First-principles data

r2SCAN meta-GGA predicts that NaZrPO₅ (C2/c, no. 15) has a formation energy of -2.94 eV atom⁻¹. PET-MAD-S 1.6 (machine-learned potential) gives ordered Hg₀.₆Zn₀.₄S (Imm2, no. 44) a formation energy of -0.53 eV atom⁻¹. MACE-MPA-0 (machine-learned potential) predicts that Pb₃HfTi₂O₉ (P4mm, no. 99) has a formation energy of -2.54 eV atom⁻¹. HSE06 hybrid DFT predicts that Sc₄HfAg (P4/mmm, no. 123) (remark: doubtful: it includes the strain energy of another functional's geometry) has a formation energy of -0.04 eV atom⁻¹.